{"compound": "Ba₂FeTeO₆", "space_group": "I4/mmm, no. 139", "method": "r2SCAN+U", "E_hull (compound itself excluded from the hull) [meV/atom]": 11}
{"compound": "Y₂Pt₂Pb", "space_group": "P4/mbm, no. 127", "method": "PBE", "E_hull (compound itself excluded from the hull) [meV/atom]": -27}
{"compound": "YRhPtSi₂", "space_group": "P4/nmm, no. 129", "method": "r2SCAN", "E_hull (compound itself excluded from the hull) [meV/atom]": -12, "N(EF) [per eV per atom]": 0.30}
{"compound": "(PCl₃)(P₄O₉)", "space_group": "Cm, no. 8", "method": "r2SCAN+D4", "E_hull (compound itself excluded from the hull) [meV/atom]": 56}
{"compound": "KLi₂WO₃F₃", "space_group": "Immm, no. 71", "method": "r2SCAN+rVV10", "E_hull (compound itself excluded from the hull) [meV/atom]": 24}
{"compound": "BaMnON", "space_group": "P4/nmm", "method": "r2SCAN", "E_hull (compound itself excluded from the hull) [meV/atom]": -6}
{"compound": "Pb₂OI₂", "space_group": "Ibam, no. 72", "method": "r2SCAN+rVV10", "E_hull (compound itself excluded from the hull) [meV/atom]": 29}
{"compound": "RbCd4As3", "space_group": "P4/mmm", "method": "r2SCAN+rVV10", "E_hull (compound itself excluded from the hull) [meV/atom]": 6}